First-principles data

According to rev-vdW-DF2, Na2La2AsCl5 (I4/mmm, #139) has a formation energy of -1.93 eV per atom.
At the MACE-MPA-0 (machine-learned potential) level, the Mn-Co compound Mn3Co2 (C2/c, #15) shows a formation energy of -0.04 eV per atom.
According to r2SCAN meta-GGA, Ir3PbB (iridium lead boride) (R-3m, #166) has a formation energy of -0.02 eV per atom.
At the r2SCAN meta-GGA level, RePtSe2Te2 (P-3m1) (remark: doubtful: it includes the strain energy of another functional's geometry) shows a formation energy of -0.10 eV per atom.
At the LAK level, the Co-Cu compound CoCu2 (P-3m1, #164) shows a formation energy of 0.07 eV per atom.
At the DFT (PBEsol) level, Hf3PdCoAuAl3 (P-6, #174) shows a formation energy of -0.65 eV per atom.
According to DFT (PBEsol), Sr2CPNIBr (Pm) has a formation energy of -1.17 eV per atom.
According to r2SCAN meta-GGA, MgCd2Zn3S6 (magnesium cadmium zinc sulfide) (P3m1, #156) (7% unlike-species pairs, P3m1 ordering) has a formation energy of -1.00 eV per atom.
According to r2SCAN meta-GGA, Pb2P2O5 (Immm) has a formation energy of -1.11 eV per atom.
At the DFT-LDA level, BaLuTe2F (P4/mmm, #123) shows a formation energy of -2.25 eV per atom.
According to mBEEF, Ag2MnSnS4 (silver manganese tin sulfide) (I-4, #82) (remark: doubtful: it includes the strain energy of another functional's geometry) has a formation energy of -0.48 eV per atom.
According to RPA@r²SCAN, HfSTe (P2/m) has a formation energy of -1.35 eV per atom.
At the PET-OMAD-S (machine-learned potential) level, the Al-Mo compound Al2Mo5 (C2/m, #12) shows a formation energy of -0.11 eV per atom.
At the MS0 level, Ti2P (titanium phosphide) (Pnma, #62) shows a formation energy of -1.09 eV per atom.
At the r²SCAN-L level, Fe2TlSe2 (iron thallium selenide) (I4/mmm, #139) (remark: doubtful: it includes the strain energy of another functional's geometry) shows a formation energy of -0.27 eV per atom.
According to TM, V2CrB6 (vanadium chromium boride) (P6/mmm, #191) has a formation energy of -0.69 eV per atom.
At the r2SCAN meta-GGA level, the Co-Au-Ta compound CoAu3Ta4 (P-3m1, #164) shows a formation energy of 0.46 eV per atom.
At the MS-B86bl level, Au2In2SnSb (R3m) shows a formation energy of -0.20 eV per atom.
According to DFT (PBEsol), Al3B2N3As2 (R3m, #160) has a formation energy of -0.47 eV per atom.
According to N12, Sr6SnO8 (strontium tin oxide) (Fm-3m, #225) has a formation energy of -2.48 eV per atom.
At the TM level, PrAgAl3 (I4mm) (remark: doubtful: the cell isn't fully relaxed) shows a formation energy of -0.39 eV per atom.
According to r2SCAN meta-GGA, Zn8S3Se4Te (P4/mmm) has a formation energy of -0.51 eV per atom.
At the r2SCAN meta-GGA level, NaInSe2 (sodium indium selenide) (I-42d, #122) shows a formation energy of -1.00 eV per atom.
According to r²SCAN+SOC, Nb10Sn7 (P-31m) has a formation energy of -0.13 eV per atom.
At the DFT-LDA level, Ni5PdGe3 (nickel palladium germanide) (Amm2, #38) (remark: doubtful: it includes the strain energy of another functional's geometry) shows a formation energy of -0.32 eV per atom.
According to HSE06 hybrid DFT, the Rh-Au compound Rh7Au2 (P-31m, #162) (remark: doubtful: it includes the strain energy of another functional's geometry) has a formation energy of 0.16 eV per atom.
According to MACE-MPA-0 (machine-learned potential), the Ni-Co-Al compound Ni2CoAl4 (R-3m, #166) (remark: doubtful: it relaxed to a cell whose proportions differ from the given one's by over 8%) has a formation energy of -0.23 eV per atom.
At the PET-MAD-S 1.6 (machine-learned potential) level, Sr2Mg5Si3 (strontium magnesium silicide) (P4mm, #99) shows a formation energy of -0.32 eV per atom.
According to DFT-LDA, Ba2MnIn2O6 (barium manganese indium oxide) (R-3m, #166) (remark: doubtful: it includes the strain energy of another functional's geometry) has a formation energy of -1.95 eV per atom.
According to AM05, the Ag-Au-Al compound Ag2AuAl (P4/mmm, #123) has a formation energy of -0.08 eV per atom.
According to DFT (PBEsol), MnAl6Ge2 (manganese aluminum germanide) (P-62m, #189) has a formation energy of -0.08 eV per atom.
At the r2SCAN meta-GGA level, Nb8CuNi3Al12 (R-3m) shows a formation energy of -0.55 eV per atom.